SnTaO3 (space group C2) ((100) biaxial strain, ε = +0.8%) was studied in r2SCAN meta-GGA, where its longest distance from Ta to its first shell of neighbours equals 2.023 Å and its strain normal to the (100) plane equals -0.697 %.